Calculated properties

Cr3MnCu2O8 [R-3m]
functional: r2SCAN+U
ΔHf: -1.86 eV atom⁻¹

Pu3NiRb2O12 [R-3m]
functional: r2SCAN
ΔHf: -2.29 eV atom⁻¹

Mo2OF8 [C2/m]
functional: r2SCAN+U+rVV10
ΔHf: -2.50 eV atom⁻¹

Al2GaAu7 [C2/c]
functional: r2SCAN
ΔHf: -0.19 eV atom⁻¹

PuCuBaO5 [C2/c]
functional: r2SCAN
ΔHf: -2.31 eV atom⁻¹

Zn2O2F4 [C2/m]
functional: r2SCAN+rVV10
ΔHf: -1.89 eV atom⁻¹

Lu4AsS3 [I4/mmm]
functional: r2SCAN
ΔHf: -2.00 eV atom⁻¹

Ni2SbTe [P-3m1]
functional: r2SCAN+rVV10
ΔHf: -0.16 eV atom⁻¹

Pt9MnHf2 [P4/mmm]
functional: r2SCAN
ΔHf: -0.95 eV atom⁻¹

C6H4Ag2AsNO6 [P21]
functional: r2SCAN+rVV10
ΔHf: -0.33 eV atom⁻¹

Ag2GeS3 [P21/c]
functional: r2SCAN
ΔHf: -0.29 eV atom⁻¹
lab value: Ag2GeS3 (Cmc21): formation enthalpy -198 kJ/mol (298 K, EMF)

Pd2YSr [P4/mmm]
functional: r2SCAN
ΔHf: -0.75 eV atom⁻¹

Ru3W [P63/mmc]
functional: r2SCAN
ΔHf: -0.05 eV atom⁻¹

CoNiPt2 [P4/mmm]
functional: r2SCAN
ΔHf: -0.14 eV atom⁻¹

FeCo6Rh [Amm2]
functional: r2SCAN
ΔHf: -0.01 eV atom⁻¹

CaSn3O(PO4)3 [P21/m]
functional: r2SCAN
ΔHf: -2.19 eV atom⁻¹

In6PtCa [P4/mmm]
functional: r2SCAN
ΔHf: -0.42 eV atom⁻¹

HgBaK2Cl6 [R3]
functional: r2SCAN+rVV10
ΔHf: -2.01 eV atom⁻¹

Co3(C4O4)2(OH)2 [C2/m]
functional: r2SCAN
ΔHf: -0.74 eV atom⁻¹

NdCeS3 [Pnma]
functional: r2SCAN
ΔHf: -2.41 eV atom⁻¹

Na3Pu2F8 [Cmmm]
functional: r2SCAN+U
ΔHf: -3.46 eV atom⁻¹

C9H13Cl2N3O [P-1]
functional: r2SCAN+rVV10
ΔHf: -0.27 eV atom⁻¹

V3Nb3Sb2 [Pmm2]
functional: r2SCAN
ΔHf: -0.25 eV atom⁻¹

PtRhNi2 [P4/mmm]
functional: r2SCAN
ΔHf: -0.05 eV atom⁻¹

GaV6As [Pm-3]
functional: r2SCAN
ΔHf: -0.38 eV atom⁻¹

Ga2AuNiLa [P4/nmm]
functional: r2SCAN
ΔHf: -0.66 eV atom⁻¹

NbW3Te6Se2 [Pmm2]
functional: r2SCAN+rVV10
ΔHf: -0.30 eV atom⁻¹

Zn4Y3Ca [P4/mmm]
functional: r2SCAN
ΔHf: -0.35 eV atom⁻¹

Pd2Sc3Si3 [Cmcm]
functional: r2SCAN
ΔHf: -0.98 eV atom⁻¹

HfSc3C2Se2 [P3m1]
functional: r2SCAN
ΔHf: -1.38 eV atom⁻¹

Cu5La4Sb8 [P4mm]
functional: r2SCAN
ΔHf: -0.76 eV atom⁻¹

Cr2SiB2 [Cmmm]
functional: r2SCAN
ΔHf: -0.33 eV atom⁻¹